Calculated properties

hydroxylated (0001) surface of α-Al₂O₃ with a bridging OH density of 15.3 nm⁻², surface O atom (bonded to 2 Al, and to Ta of the adsorbate; accepting an H bond from O; level with the adsorbate-free surface's top heavy atom) beside the adsorbed product of the step O-H* + Ta(NtBu)(NEt2)3 → O-Ta(NtBu)(NEt2)2* + HNEt2, surface coverage 0.73 nm⁻² by r2SCAN+rVV10 (remark: the product may have lower forms) -> smallest bond length d(O–Al) 1.83 Å, O-Al bond length (max) 1.91 Å, surface–adsorbate O–Ta bond length 2.02 Å, H···acceptor distance of the hydrogen bond accepted from O 2.10 Å